Calculations on CuPt-ordered Ga0.5Al0.5As (space group R3m) (temperature: 300) with r2SCAN meta-GGA yield a largest principal value of the r2SCAN BTE lattice thermal conductivity tensor at 300 K of 45.22 W m-1 K-1, a directionally averaged lattice thermal conductivity κl at 300 K for a monoisotopic composition (Peierls–Boltzmann equation, r2SCAN) of 43.70 W m-1 K-1, a relative weight of four-phonon processes in the scattering of heat-conducting phonons at 300 K (r2SCAN Boltzmann transport) of 10.1 %, a mean free path above which phonons carry half of the heat at 300 K (Boltzmann transport, r²SCAN) of 184.1 nm, a κL along a at 300 K (BTE, r2SCAN) of 45.22 W m-1 K-1 and a lattice contribution to the thermal conductivity along b at 300 K (Boltzmann transport, r2SCAN meta-GGA) of 45.22 W m-1 K-1. Experiment gives Ga0.5Al0.5As (alloy, F-43m) a thermal conductivity of 11 W/(m K) (alloy).
Calculations on Mg3BiSb (space group R3m) with HSE06+D3 yield a formation energy per atom of -0.3 eV atom⁻¹.
Calculations on Mg3Al3N5 (space group R3m) with r2SCAN meta-GGA yield a net magnetic moment μ of 0.0 Bohr magnetons per atom.
With r²SCANh, we obtain for Zr3N4 (trizirconium tetranitride) (space group Fd-3m) a formation energy per atom of -1.8 eV atom⁻¹.
Calculations on the (01-18) surface of FrPbAt3 (space group R-3c) with r²SCAN+rVV10 yield a surface energy σ of 0.2 J m⁻².
With r2SCAN meta-GGA, we obtain for the (211) face of ErHf3Ru4 (space group Im-3m) a work function Φ of 3.8 eV.
Calculations on In2Se3 (indium sesquiselenide) (space group Pna2_1) with r²SCAN+rVV10 yield a formation energy per atom of -0.7 eV atom⁻¹. Experimentally, In2Se3 (phase not stated) has a formation enthalpy of -345.6 kJ/mol, or -0.7164 eV/atom (298 K).
With r²SCAN+U, we obtain for BiMnTiO5 (space group Pbam) a maximum local moment m_max of 3.32 Bohr magnetons, a magnetization of 0.00 T and a FM stabilisation energy against the most favourable competing order of -19 meV per magnetic atom.
Calculations on ordered Mg0.5Zn0.5Te (space group P-4m2) (temperature: 300) with Boltzmann equation in PET-MAD, on a structure that the potential relaxed and DFT didn't yield a coherence (tunnelling) conductivity normalised to total κL at 300 K (BTE, MLIP force constants) of 0.27 %, a MLIP-BTE ratio of four-phonon to total scattering for heat-conducting modes at T = 300 K of 20.5 %, a cutoff MFP giving half of the total lattice thermal conductivity at 300 K by the BTE with a machine-learned force field of 295.2 nm, an a-axis lattice thermal conductivity at 300 K (BTE, machine-learned potential) of 15.68 W m-1 K-1, a lattice thermal conductivity κb at 300 K from BTE calculations with an ML potential of 15.68 W m-1 K-1 and a phonon thermal conductivity along the c axis at 300 K from the BTE with an ML potential of 12.84 W m-1 K-1.
With DFT (PBEsol), we obtain for the (10-10) face of TiNbN2 (space group P6_3/mmc) a work function Φ of 3.5 eV.
With r2SCAN meta-GGA, we obtain for Ti3ON3 (space group I-43m) a superconducting gap variation across the Fermi surface (r2SCAN, SOC-corrected where applicable) of 20 %, a clean-limit λL (r2SCAN, SOC-corrected where applicable) of 119 nm, an intrinsic coherence length ξ0 (r²SCAN, SOC-corrected where applicable) of 63 nm, a λ⟨ω²⟩ (r2SCAN, with any SOC correction) of 1044 meV² and a logarithmic moment ω_log of the Eliashberg spectral function at the r2SCAN level, after any spin-orbit correction of 33.6 meV.
With r2SCAN meta-GGA, we obtain for CuAl2-type dimanganese boride a compression modulus of 219 GPa.
With r2SCAN meta-GGA, we obtain for Ta5CN4 (space group P-6m2) a net magnetic moment μ of 0.0 Bohr magnetons per atom.
Calculations on rock-salt magnesium selenide (space group Fm-3m) with G0W0 from r²SCAN yield a calculated G0W0 band gap to which the spectrum is shifted of 3.56 eV and a quasi-particle gap from single-shot GW of 3.56 eV. When MgSe (zincblende, F-43m) is measured, the band gap is 4.0 eV.
With r²SCAN+rVV10, we obtain for K2Ba6Pt3 (space group P-3m1) a formation energy per atom of -0.5 eV atom⁻¹.
With r2SCAN meta-GGA, we obtain for K2SnNb3O9 (space group P3m1) a crystal density of 5.25 g/cm³, a ΔE vs. competing phases of 62 meV per atom, a cohesion energy of 5.89 eV atom⁻¹ and a density of states at the Fermi level of 0.19 per eV per atom.